Calculated properties

[r2SCAN-D4/SMD//B3LYP-D4] Si–O bond-breaking reaction of the HF2⁻ anion with the titanium silicate cluster SiF3-OTi(OH)3 in water, 3 further explicit waters, etchant at 1 mol/L, associative path (remark: this method missed its lab check; includes the metal's uptake of water; the metal may hold too few waters; forms with a further bridge, which can be much lower, were left out): G_rel of the 3rd intermediate (adduct, T = 25 °C, zero at isolated reactants) = -60.8 kJ mol⁻¹, ΔG(isolated reactants → Si–O cleavage TS4) at 25 °C = -9.9 kJ mol⁻¹, relative Gibbs energy of the post-reaction complex (25 °C, separated reactants as zero) = -47.4 kJ mol⁻¹
[PBE0-D3(BJ)/SMD//B3LYP-D4] Si–N bond cleavage in Si(NHSiH3)F2-NHSiH3 (a silicon nitride cluster model) by HF2⁻ with NH4⁺ in aqueous solution, 3 further explicit waters, etchant at 1 mol/L, its parts already together, associative path (remark: this method missed its lab check): G_rel of the 3rd intermediate (adduct, T = 25 °C, zero at isolated reactants) = -20.8 kJ mol⁻¹, ΔG for forming the fourth intermediate, an adduct, from the isolated reactants at 25 °C = -22.5 kJ mol⁻¹, ΔG(isolated reactants → Si–N cleavage TS4) at 25 °C = -5.6 kJ mol⁻¹, relative Gibbs energy of the post-reaction complex (25 °C, separated reactants as zero) = -37.2 kJ mol⁻¹
[LC-ωPBE-D3(BJ)/SMD//B3LYP-D4] aqueous-phase Si–O bond scission by HF + H3O⁺ in the SiO2 model cluster Si(OSiH3)2F-OSiH3, 3 further explicit waters, etchant at 1 mol/L, its parts already together, associative path (remark: this method missed its lab check): G_rel of the 3rd intermediate (adduct, T = 25 °C, zero at isolated reactants) = 54.8 kJ mol⁻¹